[r2SCAN+rVV10] Fm-3m Ir(100) deposited on I4/mmm Sr3Ti2O7(001) (remark: this method failed a lab check: work of separation): ideal work of separation = 1.43 J m-2
[derived from HSE06 and from an estimate of the branch point (r2SCAN)] Cd3STe2 (Cc): shifted charge neutrality level (CNL) above the VBM = 1.186 eV